Computed values

r2SCAN run on WAlO4 in Cmmm, #65, (001) biaxial strain, ε = +1% finished: density of states within about 0.2 eV of the Fermi level = 0.166 states/eV per atom, energy relative to the unstrained cell = 3.295 meV/atom, mean in-plane stress, positive in tension = 5.213 GPa
rVV10 run on Hf2CoN in Cmcm, #63, -2.4% strain along [010], no Poisson relaxation finished: density of states within about 0.2 eV of the Fermi level = 0.683 states/eV per atom
rMS-RPBEl run on Ca2Au3Si in Pmm2 finished: density of states within about 0.2 eV of the Fermi level = 0.385 states/eV per atom
rVV10 run on Ta2MoSe4Te2 in P3m1, -2.4% uniaxial strain along [11-20] finished: density of states within about 0.2 eV of the Fermi level = 0.679 states/eV per atom, energy relative to the unstrained cell = 5.227 meV/atom, uniaxial stress, positive in tension = -2.903 GPa
PBEsol run on MoPt2-type VPt2 finished: density of states within about 0.2 eV of the Fermi level = 0.682 states/eV per atom, mean Fermi velocity = 4.666 10⁵ m/s
PBEsol run on Pd2CuSn4 in R-3m, #166, (10-10) biaxial strain, ε = +0.8% finished: density of states within about 0.2 eV of the Fermi level = 0.373 states/eV per atom, energy relative to the unstrained cell = 0.953 meV/atom, mean in-plane stress, positive in tension = 0.916 GPa
PBEsol+SOC run on Pt2CuAl in I4/mmm, #139 finished: density of states within about 0.2 eV of the Fermi level = 0.241 states/eV per atom
r²SCAN-L run on Ta3Hg in Pm-3n, #223 finished: density of states within about 0.2 eV of the Fermi level = 1.596 states/eV per atom
HSE06 run on CaPdCuGe2 in I-4m2, #119 finished: density of states within about 0.2 eV of the Fermi level = 0.357 states/eV per atom
LDA run on W2Nb in Cmmm, #65, in the W2Mo lattice finished: density of states within about 0.2 eV of the Fermi level = 0.432 states/eV per atom
HSE06 run on Ni2ZrGe2 in I4/mmm finished: density of states within about 0.2 eV of the Fermi level = 0.379 states/eV per atom
WC run on SrMgAgSn2 in I-4m2, #119, -1.5% uniaxial deformation along [001] finished: density of states within about 0.2 eV of the Fermi level = 0.229 states/eV per atom
r²SCAN+SOC run on SnGe2C in R3m, #160, at 4 GPa finished: density of states within about 0.2 eV of the Fermi level = 0.036 states/eV per atom
HSE06 run on HfTiCSb in P-6m2, on the lattice of HfZrCSb finished: density of states within about 0.2 eV of the Fermi level = 0.511 states/eV per atom
r2SCAN run on Ti2VMoN2 in Imm2, #44, -1% uniaxial deformation along [001] finished: density of states within about 0.2 eV of the Fermi level = 0.650 states/eV per atom, energy relative to the unstrained cell = 0.719 meV/atom, uniaxial stress, positive in tension = -1.967 GPa
PBEsol run on CoGe (cobalt monogermanide) in Pnma, #62, (010) in-plane biaxial strain of -3%, no out-of-plane cell relaxation finished: density of states within about 0.2 eV of the Fermi level = 0.775 states/eV per atom, energy relative to the unstrained cell = 32.90 meV/atom, mean in-plane stress, positive in tension = -14.77 GPa